Crystal & Symmetry & Method & Result \\
\hline
MgCdPt4Ga2 & Cmmm & r2SCAN & DOS within ~0.2 eV of EF 0.235 states/eV per atom \\
Ni₂VSi₃ & #115 & PBEsol & volume per atom 13.1 Å3/atom \\
CoRuSr₂O₆ & #12 & PBEsol & E_form -1.88 eV atom⁻¹ \\
Zr2TiAg3 & P4/mmm & WC & DOS within ~0.2 eV of EF 0.982 states/eV per atom; spin polarisation near the Fermi level 2.51 %; maximum site-projected spin moment 0.641 μB \\